DFT results

| Compound | System | Functional | Remark | Lowest principal value of the force dipole tensor at defect charge q = 0 (positive when it dilates the crystal) [eV] | Second-largest principal component of the elastic dipole tensor for charge state 0 (positive if the defect expands the lattice) [eV] | Largest eigenvalue of the defect force-dipole tensor at charge 0 (positive when the defect expands the lattice) [eV] |
|---|---|---|---|---|---|---|
| monoclinic hafnium oxide | Sc–F complex (ScHf–FO), in its lowest form at each charge | hybrid DFT (HSE06) | not checked against measurements | -2.5 | 0.2 | 2.0 |